amorphous SiO2 with 4.1 OH/nm², reaction [CH3O3S]* + Mo(CO)6 → [CH3O3S]Mo(CO)5* + CO at a full inhibitor layer of methanesulfonic acid (bound by MeSO3H + OH* → CH3SO3* + H2O; 3.4 per nm²), less one molecule per cell,, 1.45 nm² supercell, gas pressure 10 Pa; transition-state theory on rev-vdW-DF2//r²SCAN+rVV10 (remark: not checked against measurements; one patch of a glass that a learned potential made; the slab has a lower form; with estimated vibrations); decadic logarithm of the rate coefficient in s⁻¹ for reaction out of the adsorbed state at 250 °C -2.6
amorphous Si3N4 with 4.3 NH2 and 4.3 NH per nm², reaction N-H* + MoCl5 → N-MoCl4* + HCl at a full inhibitor layer of pivalic acid (bound by tBuCOOH + NH2* → C5H9O2* + NH3; 3.4 per nm²), 1.16 nm² cell, gas at 10 Pa; transition-state theory on HSE06-D3(BJ)//r²SCAN+rVV10 (remark: not checked against measurements; from a constrained structure, not a true saddle; its edge-sharing tetrahedra may be unusually reactive; its electronic state is in doubt; one patch of a glass that a learned potential made; the slab has a lower form; with estimated vibrations); decadic logarithm of the rate coefficient in s⁻¹ for reaction out of the adsorbed state at 400 °C -30.3
bare Ru(0001), reaction HfCp(NMe2)3 → Hf(C5H5)(NMe2)2* + NMe2* (HfCp(NMe2)3 = (cyclopentadienyl)tris(dimethylamido)hafnium) at a full inhibitor layer of CF3COOH (bound by CF3COOH → C2O2F3* + ½ H2; 6.3 per nm²), 1.57 nm² cell, gas at 10 Pa; transition-state theory on optB88-vdW//r²SCAN+rVV10 (remark: not checked against measurements; a surface atom is drawn up, over an unknown barrier; from a constrained structure, not a true saddle; its electronic state is in doubt; the adsorbed precursor is ionized, so this holds only at about one per cell; the top may be a constrained point on the way into the layer; with estimated vibrations); decadic logarithm of the rate coefficient in s⁻¹ for reaction out of the adsorbed state at 250 °C -51.8
(-111) facet of monoclinic HfO2 bearing 2.3 terminal and 2.3 bridging hydroxyl (OH) groups per square nanometer, reaction aniline → NHPh* + H* (by N-H scission), 1.31 nm² supercell, gas pressure 10 Pa; transition-state theory on HSE06-D3(BJ)//r²SCAN+rVV10 (remark: r2SCAN+rVV10 missed its lab check on sticking probabilities; the adsorbed and transition states count from slightly different forms of the surface; the reference surface relaxed to a lower form; the surface rearranged as it relaxed; with estimated vibrations); decadic logarithm of the rate coefficient in s⁻¹ for reaction out of the adsorbed state at 250 °C 5.5
clean (110) facet of W, reaction HfCpCl3 → C5H4Cl3Hf* + H* (by C-H scission; HfCpCl3 = trichloro(cyclopentadienyl)hafnium) at a full inhibitor layer of acetylacetone (enol) (bound by Hacac → C5H7O2* + ½ H2; 2.7 per nm²), 1.48 nm² supercell, gas pressure 10 Pa; transition-state theory on rev-vdW-DF2//r²SCAN+rVV10 (remark: not checked against measurements; with estimated vibrations); decadic logarithm of the rate coefficient in s⁻¹ for reaction out of the adsorbed state at 250 °C -16.8
amorphous Al2O3 with 7.2 OH/nm², reaction O-H* + MoCl5 → O-MoCl4* + HCl at a full inhibitor layer of aniline (bound by aniline + OH* → C6H6N* + H2O; 4.5 per nm²), less one molecule per cell,, 1.11 nm² supercell, gas pressure 10 Pa; transition-state theory on HSE06-D3(BJ)//r²SCAN+rVV10 (remark: not checked against measurements; a surface atom is drawn up, over an unknown barrier; an unconfirmed saddle; one patch of a glass that a learned potential made; the slab has a lower form; with estimated vibrations); decadic logarithm of the rate coefficient in s⁻¹ for reaction out of the adsorbed state at 400 °C -2.5